First-principles data

Q: What does DFT (PBEsol) give for calcium- and zirconium-codoped wurtzite AlN, with 16.7% and 16.7% of cation sites occupied, respectively ((0001) film, -3% epitaxial strain, one Al32Ca8Zr8N48 SQS supercell) (remark: not checked against measurements)?
A: The unit-cell parameter a is 3.211 Å and the c is 5.300 Å.